cubic V4NbZr in F-43m, no. 216 by PET-OMAD-S (machine-learned potential) (remark: without LO-TO splitting) -> highest phonon wavenumber at q = 0 (without LO–TO splitting) 319 cm^-1
monoclinic Pb3Se4 in C2/m, no. 12, using the Sn3Se4 cell parameters by r²SCAN (remark: without LO-TO splitting) -> highest phonon wavenumber at q = 0 (without LO–TO splitting) 162 cm^-1
hexagonal AgNi6Sb in P-6m2, no. 187 by r²SCAN (remark: without LO-TO splitting) -> highest phonon wavenumber at q = 0 (without LO–TO splitting) 265 cm^-1
B2 AlPd in Pm-3m, no. 221, biaxial ε∥ = -1.2%, (001) plane by HSE (remark: doubtful: the k-mesh, or the interpolation on it, may be too coarse; without LO-TO splitting) -> highest phonon wavenumber at q = 0 (without LO–TO splitting) 234 cm^-1
tetragonal AgBaSi6 in P4/mmm, no. 123 by GGA-PBEsol (remark: without LO-TO splitting) -> highest phonon wavenumber at q = 0 (without LO–TO splitting) 408 cm^-1
cubic FeCo2Si in Fm-3m, no. 225, uniaxial ε_[001] = -3.6%, ε⊥ = 0 by MACE-MPA-0 (machine-learned potential) (remark: without LO-TO splitting) -> highest phonon wavenumber at q = 0 (without LO–TO splitting) 319 cm^-1
ScHfSnN in P-6m2 by GGA-PBEsol (remark: without LO-TO splitting) -> highest phonon wavenumber at q = 0 (without LO–TO splitting) 515 cm^-1
trirutile-type Bi2MgO6, uniaxial strain ∥ [001]: +1% by GGA-PBEsol (remark: without LO-TO splitting) -> highest phonon wavenumber at q = 0 (without LO–TO splitting) 640 cm^-1
In3AlBi4 in Pm by MACE-MPA-0 (machine-learned potential) (remark: without LO-TO splitting) -> highest phonon wavenumber at q = 0 (without LO–TO splitting) 239 cm^-1
rhombohedral InYSTe in R3m, no. 160 by MACE-MPA-0 (machine-learned potential) (remark: without LO-TO splitting) -> highest phonon wavenumber at q = 0 (without LO–TO splitting) 209 cm^-1
monoclinic ZnAgRbS2 in C2/c, no. 15, using the RbNaZnS2 cell parameters by r²SCAN (remark: without LO-TO splitting) -> highest phonon wavenumber at q = 0 (without LO–TO splitting) 298 cm^-1
rhombohedral AgBaCl6 in R-3m, no. 166 by HSE (remark: without LO-TO splitting) -> highest phonon wavenumber at q = 0 (without LO–TO splitting) 252 cm^-1